barite-type strontium sulphate by BLYP → electronic permittivity 2.70
orthorhombic copper metagermanate [Pmma] by LDA (remark: in its own antiferromagnetic order) → net moment 0.00 μB per atom
skutterudite cobalt triarsenide, r2SCAN-optimized structure by HISS → calculated band gap 0.71 eV [experiment: band gap 0.18 eV (skutterudite, polycrystal, hot-pressed, resistivity)]
Ba₃Tb₂P₄S₁₆ [Pbcn], r2SCAN-optimized structure by HISS (remark: 4f levels left out) → calculated band gap 3.84 eV